lithium barium tantalum oxide (LiBa4Ta3O12) [No. 229], neutral Li-on-Ta antisite, periodic cell with 40 atoms by HISS (remark: doubtful) → theoretical widest gap near the Fermi level 1.747 eV
Sr2Zn2Sb2O [No. 194] by LC-ωPBE → theoretical widest gap near the Fermi level 5.259 eV, theoretical gap between filled and empty levels 5.259 eV
stannite-type Ag2ZnSnS4, Te dopant on a S site, 1 in every 16 substituted by DFT-HSE06 → theoretical widest gap near the Fermi level 0.983 eV, theoretical gap between filled and empty levels 0.983 eV
Ga2Al4P3As3 [No. 25], In dopant on a Ga site (next to 2 As and 2 P), 1 in every 4 substituted by DFT-HSE06 → theoretical widest gap near the Fermi level 2.023 eV, theoretical gap between filled and empty levels 2.023 eV
Rb2PdF2Cl2 [No. 65] by RS-DDH → theoretical widest gap near the Fermi level 5.527 eV, theoretical gap between filled and empty levels 5.527 eV
potassium yttrium bismuth sulfide (K2YBiS4) [No. 10], neutral Y-on-Bi antisite, periodic cell with 32 atoms by DFT-PBEsol → theoretical widest gap near the Fermi level 2.468 eV, theoretical gap between filled and empty levels 2.468 eV
strontium calcium arsenide (SrCa2As2) [No. 164] by DFT-HSE06 → theoretical widest gap near the Fermi level 2.179 eV, theoretical gap between filled and empty levels 2.179 eV
ScIn4GaN6 [P3], neutral Ga-on-In antisite (site 1 of 2), 36-atom cell by r²SCAN+rVV10 → theoretical widest gap near the Fermi level 1.220 eV, theoretical gap between filled and empty levels 1.220 eV
yttrium gallium aluminum nitride (YGa6AlN8) [No. 111] by LAK → theoretical widest gap near the Fermi level 2.590 eV, theoretical gap between filled and empty levels 2.590 eV
radium lanthanum osmium oxide (Ra2LaOsO6) [No. 225], neutral Ra vacancy, periodic cell with 30 atoms by HISS (remark: not the ground state; doubtful) → theoretical widest gap near the Fermi level 0.675 eV
Na2Ga2O2SSe [No. 6], Li dopant on a Na site (4-fold site), 1 in every 8 substituted by r²SCAN+rVV10 → theoretical widest gap near the Fermi level 2.938 eV, theoretical gap between filled and empty levels 2.938 eV
ZnSiO3 [No. 62], neutral O vacancy (4-fold site), periodic cell with 40 atoms by WC → theoretical widest gap near the Fermi level 2.521 eV, theoretical gap between filled and empty levels 2.521 eV
Mo4SSe5Te2 [P1] by DFT-HSE06 → theoretical widest gap near the Fermi level 1.082 eV, theoretical gap between filled and empty levels 1.082 eV
lithium lanthanum iron oxide (LiLa2FeO6) [No. 148], Ag dopant on a Li site, 1 in every 4 substituted by DFT-HSE06 (remark: not the ground state; doubtful) → theoretical widest gap near the Fermi level 0.568 eV
sodium scandium lead oxide (NaScPb2O6) [No. 146], neutral Sc self-interstitial, periodic cell with 30 atoms by DFT-r2SCAN → theoretical widest gap near the Fermi level 0.955 eV, theoretical gap between filled and empty levels 0.000 eV
HZn2PO5 [P-1], Sb substituting for Zn (site 2 of 2), 12.5% Sb by HSE06@PBE → theoretical widest gap near the Fermi level 2.344 eV, theoretical gap between filled and empty levels 1.795 eV, net spin moment of the cell 1 μB, largest spin moment on one atom 0.322 μB
monoclinic As2Te3 by DFT-HSE06 → theoretical widest gap near the Fermi level 0.765 eV, theoretical gap between filled and empty levels 0.765 eV; vs experiment: band gap 1.0 eV (monoclinic, 0 K)
CaAgAsO4 [I-4] by evGW0@PBEsol → theoretical widest gap near the Fermi level 4.073 eV, theoretical gap between filled and empty levels 4.073 eV
indium gallium phosphide (In2Ga5P7) [No. 8], Hf dopant on an In site (site 2 of 2), 1 in every 4 substituted by DFT-HSE06 (remark: doubtful: a hybrid seldom loses a moment, so this one has probably kept a false state from its start) → theoretical widest gap near the Fermi level 1.653 eV, theoretical gap between filled and empty levels 0.000 eV, net spin moment of the cell 0.000 μB, largest spin moment on one atom 0.000 μB
ordered Ga0.375Al0.625As0.875Sb0.125 [No. 8], Sn dopant on a Ga site (site 2 of 3), 1 in every 6 substituted by AK13 → theoretical widest gap near the Fermi level 1.474 eV, theoretical gap between filled and empty levels 0.000 eV
wolframite-type InVO4, Y dopant on an In site, 1 in every 4 substituted by MS-PBEl → theoretical widest gap near the Fermi level 2.161 eV, theoretical gap between filled and empty levels 2.161 eV
AgSe2O5 [No. 2] by HSE06+D3(BJ) → theoretical widest gap near the Fermi level 2.546 eV, theoretical gap between filled and empty levels 0.000 eV
Bi2Sb4STe8 [No. 1], As dopant on a Bi site (next to 2 S and 4 Te), 1 in every 4 substituted by DFT (LDA) → theoretical widest gap near the Fermi level 0.218 eV, theoretical gap between filled and empty levels 0.218 eV
calcium gallium aluminum sulfide (CaGaAlS4) [No. 63] by B1WC → theoretical widest gap near the Fermi level 2.700 eV, theoretical gap between filled and empty levels 2.700 eV